NbCoGa in #194; r2SCAN; reflectance (450 nm): 53 %; reflectance (550 nm): 59 %; reflectance (633 nm): 60 %; reflectance (650 nm): 60 %
Mg₃Zn₈Sn in #156; r2SCAN; interband ε2 (3 eV): 8.9; interband ε2 (5 eV): 1.7
bikitaite (LiAlSi₂O₆·H₂O) in #1; r2SCAN shifted to the HSE06 gap; refractive index at long wavelengths: 1.50; electronic permittivity: 2.25; refractive index at 589 nm: 1.51; birefringence at long wavelengths: 0.016; birefringence at 589 nm: 0.016; Abbe number: 84 [measured: LiAlSi2O6(H2O) (bikitaite): refractive index 1.522 (single crystal, at 589 nm, greatest principal value)]
La₆NiAl₂ in #189; r2SCAN (remark: metallic, and in good metals electrons carry most of the heat); bulk over shear modulus: 2.10; longitudinal sound speed: 3.26 km/s; transverse sound speed: 1.76 km/s; mean sound speed: 1.96 km/s; Debye temperature: 189 K; minimum lattice thermal conductivity: 0.40 W/(m K)
Ti₅ZnGa₃ in #193; r2SCAN; states at the Fermi level per eV per atom of its element (Ti 3d): 1.01; states at the Fermi level per eV per atom of its element (Zn 3d): 0.009; states at the Fermi level per eV per atom of its element (Ga 4s): 0.009; states at the Fermi level per eV per atom of its element (Ga 4p): 0.14
Pb2CdUO8 in Cmmm; r2SCAN; energy above hull: 40 meV/atom; cohesive energy: 4.68 eV/atom; density: 8.55 g/cm³; formation energy with spin-orbit coupling: -1.749 eV/atom
Sc₄Ni₃Au in #166; r2SCAN; bulk modulus: 114 GPa
Li2CeUS4 in P2/m; r2SCAN; calculated band gap with spin-orbit coupling: 0.00 eV
CaRu₂B₆ in #71, ruthenium-99 Mössbauer spectra; r2SCAN; isomer shift against Ru metal (Ru): -0.23 mm/s; quadrupole coupling (Ru): 0.51 mm/s; field gradient Vzz (Ru): 6.52 ×10²¹ V/m²; field gradient's asymmetry (Ru): 0.94
Tl₃Fe₂Se₄ in #12; r2SCAN+rVV10; sizes of spin moments (with spin-orbit coupling, Fe): 3.28 μB
VRuIrPt in #47; r2SCAN; plasma frequency: 5.48 eV; rms Fermi velocity: 6.18 ×10⁵ m/s; resistivity times mean free path: 10.9 ×10⁻¹⁶ Ω m²; lowest plasma frequency: 5.11 eV; highest plasma frequency: 5.89 eV; resistivity times mean free path along best axis: 9.56 ×10⁻¹⁶ Ω m²
Sr₆SnGe₂ in #71; r2SCAN; resistivity times mean free path along worst axis: 295 ×10⁻¹⁶ Ω m²; spin polarisation of current: -7 %
C22H18N4O4 in P-1; r2SCAN+rVV10; mean Bader basin volume (C): 9.5 Å³; mean Bader basin volume (H): 4.9 Å³; mean Bader basin volume (O): 17.5 Å³; mean Bader basin volume (N): 14.1 Å³
Ta3VMo4 in P4/mmm; r2SCAN; width of hyperbolic range: 0.00 eV; mean interband ε2 from 800 to 2500 nm: 31
BaBr₂·H₂O in #62; r2SCAN; distance to the next valence band: 0.03 eV
Ti₂AuZn in #123; r2SCAN; sizes of spin moments (with spin-orbit coupling, Ti): 0.78 μB
In₃VO₇ in #63; r2SCAN; electrons per atom (filled shells, O 2p): 4.9; band centre from the valence band top (filled shells, O 2p): -2.36 eV
Si2N3H in Cmc21; HSE06; calculated band gap: 6.58 eV
NaBaAlF6 in Pna21; HSE06; calculated band gap: 9.48 eV
Cs3SrAg2(SCN)7 in I-42m; r2SCAN; electron mass (in the ab plane): 1.5 m_e; electron mass (along c): 15 m_e
K₂ZrOsO₆ in #225; HSE06; calculated least direct gap: 0.95 eV
Li(H2S)(SH) in C2/m; r2SCAN+rVV10; hole mass (at 19° from the normal to the bc plane): 1.1 m_e; hole mass (along b): 1.3 m_e; hole mass (at 19° from c): 19 m_e
ScHfRhPt in #216; r2SCAN; permittivity at 633 nm (ε1): -7.8; permittivity at 633 nm (ε2): 6.1
La₂Ir₄Sb₃As in #115; r2SCAN; plasma frequency: 3.03 eV; rms Fermi velocity: 3.80 ×10⁵ m/s; resistivity times mean free path: 22.3 ×10⁻¹⁶ Ω m²; lowest plasma frequency: 2.02 eV; highest plasma frequency: 3.43 eV; resistivity times mean free path along best axis: 17.8 ×10⁻¹⁶ Ω m²
CeAmSe₃ in #63; r2SCAN+rVV10; site moments (Ce): 0.61 μB; site moments (Am): 6.24 μB
NpIrAl₄Si₂ in #123, neptunium-237 Mössbauer spectra; r2SCAN; isomer shift against NpAl2 (Np): 27 mm/s
Li2YCl5 in Cmcm; r2SCAN+rVV10; energy above hull: 70 meV/atom; cohesive energy: 4.11 eV/atom; density: 2.34 g/cm³
Y₃Ir₅B₂ in #127, iridium-193 Mössbauer spectra; r2SCAN; mean isomer shift against Ir metal: 0.18 mm/s
CrPt6Sn in P4/mmm, 119Sn Mössbauer spectrum; r2SCAN; isomer shift against CaSnO3 or SnO2 (Sn): 1.34 mm/s; quadrupole splitting (Sn): -0.07 mm/s; field gradient Vzz (Sn): 0.88 ×10²¹ V/m²; field gradient's asymmetry (Sn): 0.00
Cs₄Au₂HI in #63; r2SCAN+rVV10; energy above hull: 73 meV/atom; cohesive energy: 2.43 eV/atom; density: 5.59 g/cm³; formation energy with spin-orbit coupling: -0.579 eV/atom
Rb₄PdP₂S₈ in #2; r2SCAN+rVV10 shifted to the HSE06 gap; refractive index at long wavelengths: 2.04; electronic permittivity: 4.18; refractive index at 589 nm: 2.13; birefringence at long wavelengths: 0.212; birefringence at 589 nm: 0.268; Abbe number: 15
LaY₃V₄O₁₆ in #21; r2SCAN; hole mass (along b): 3.5 m_e; hole mass (along c): 4.6 m_e; hole mass (along a): 7.3 m_e